DFT results

WC run on Cd3Mg2STe4 [Cm, no. 8], (010)-oriented surface, film 6.7 angstroms in thickness finished: ionization potential = 5.5 eV
DFT-HSE06 run on Sn2Pb3SSe4 [I4/mmm, no. 139], (100)-oriented surface, film 8.5 angstroms in thickness finished: ionization potential = 4.8 eV
DFT-PBEsol run on CoVO4 [C2/m], (001) surface, 11.8 Å film finished: ionization potential = 5.8 eV
DFT-r2SCAN run on Ag2SiTe3 [P21/c, no. 14], (010)-oriented surface, film 10.9 angstroms in thickness finished: ionization potential = 5.2 eV
DFT-HSE06 run on Rb2N3I [P4/mbm], (100) surface, 9.3 Å film finished: ionization potential = 5.9 eV
r²SCAN+rVV10 run on AlSiTe [R-3m, no. 166], nanosheet, 1 layer thick finished: ionization potential = 5.1 eV
HISS+SOC run on Al2BPAs2 [P3m1, no. 156], (11-20)-oriented surface, film 3.7 angstroms in thickness finished: ionization potential = 5.6 eV
optB88-vdW run on NbTl2CsTe4 [I-42m, no. 121], (100)-oriented surface, film 8.2 angstroms in thickness finished: ionization potential = 5.4 eV
HSEsol run on GeSc2Te4 [I-4m2, no. 119], (100)-oriented surface, film 11.6 angstroms in thickness finished: ionization potential = 5.2 eV
HISS run on CrLiSe2 [P-3m1, no. 164], (11-20)-oriented surface, film 10.9 angstroms in thickness finished: ionization potential = 6.1 eV
HSE12 run on MgPb2SnSe4 [C2/m], (010) surface, 8.3 Å film finished: ionization potential = 5.1 eV
DFT-HSE06 run on SrPo [Fm-3m], (001) surface, 16.9 Å film finished: ionization potential = 4.8 eV